Formula; Space group; Case; Functional; Result; lab value
magnesium metasilicate (MgSiO₃); Imm2; neutral vacancy on the oxygen sublattice (V_O) (site 4 of 4), 30-atom cell; DD-RSH-CAM; "computed largest eigenvalue gap in the neighborhood of the Fermi level 5.981 eV; computed E_LUMO − E_HOMO 5.981 eV"; undoped MgSiO3 (enstatite, Pbca): band gap = 8.8 eV (300 K, normal-incidence specular reflectance)
HfSbS₄; C2/m; sheet, 1 layer; r2SCAN+D3(BJ); ΔEf -0.98 eV atom⁻¹; -